Calculated properties

[LDA] AlAg5F8 (space group C2/m): conduction-band effective mass = 0.52 m₀
[r²SCAN] LuY5N6 (space group C2/m): ⟨d_NN⟩ (Lu site, 6-fold coordination) = 2.409 Å